Simulation summary

With evGW@r2SCAN, we obtain for cassiterite (tin(IV) oxide) (remark: doubtful: differences from other cells or methods may come from unequal k-meshes, smearings or other settings) a theoretical minimum direct energy gap of 3.599 eV. Measurements on SnO2 (P42/mnm) find a band gap of 3.5 eV (rutile).
With r2SCAN, we obtain for Mo$_2$N (dimolybdenum nitride) in I4$_1$/amd (uniaxially strained by +2.4% along [110]) a density of states within about 0.2 eV of the Fermi energy of 0.661 states/eV per atom, a strain energy of 8.228 meV atom⁻¹ and a σ (uniaxial, tension positive) of 9.174 GPa.
With evGW0@r2SCAN, we obtain for C$_2$F$_4$ (perfluoroethylene) in P2$_1$/c (at p = 4 GPa) a theoretical minimum direct energy gap of 9.656 eV.
With PBEsol, we obtain for HfPd$_2$In intermetallic in P4/mmm (+0.8% (001) biaxial strain) an atomic volume of 17.8 Å³ per atom.
Calculations on MnIrCoPb intermetallic in F$\bar{4}$3m with HSE12s yield a B$_0$ of 129 GPa.
Calculations on Hf$_5$ZrC$_2$P$_2$ in Amm2 (under biaxial strain of +3% in the (100) plane, other dimensions fixed) with r2SCAN yield a theoretical VBM–CBM gap of 0.00 eV.
Calculations on Ga$_7$P$_4$As$_3$ in R3m with PBEsol yield a theoretical minimum direct energy gap of 0.928 eV.
With BEEF-vdW, we obtain for the yttrium cobalt chromium oxide Y$_2$CoCrO$_6$ in R$\bar{3}$ an atomic volume of 10.9 Å³ per atom.
Calculations on LaPdCuZn intermetallic in R3m with PBEsol yield a B$_0$ of 83 GPa.
With PBEsol, we obtain for Ti$_3$Al$_3$CN$_5$ in P3m1 a theoretical VBM–CBM gap of 0.00 eV.
Calculations on Ca₃CePd₄ in #123 with WC yield a net magnetic moment μ of 0.07 μ_B/atom.
With PET-OMat-S (machine-learned potential), we obtain for Rb$_2$Si$_2$Se$_5$ in C2/c (-1.2% (001) biaxial strain) an atomic volume of 35.2 Å³ per atom.
With r2SCAN+D3(BJ), we obtain for SrPbF$_6$ (strontium hexafluoroplumbate(IV)) in R$\bar{3}$ (lattice fixed to that of BaPbF$_6$) an average electron effective mass of 0.74 m_e.
With PBEsol, we obtain for 3R-calcium digermanide a B$_0$ of 55 GPa.
Calculations on MgPb2I6 in C2/m with HSE06 yield a theoretical minimum direct energy gap of 3.486 eV.
Calculations on P4Se3 in R-3m with vdW-DF yield a density of states within about 0.2 eV of the Fermi energy of 0.032 states/eV per atom.